Simulation summary

GGA-PBE gives NiMnF6 (Fm-3m) a formation energy of -2.09 eV/atom.
r2SCANh gives rhombohedral potassium niobate a calculated band gap of 3.57 eV.
GGA-PBE gives BaGeSi (P213) a magnetic moment of 0.00 μB/atom.
r2SCAN meta-GGA predicts that tetragonal CsCaSb (P4/nmm) has a density of 3.74 g/cm³, an energy above competing phases of -116 meV/atom and a cohesive energy of 2.80 eV/atom.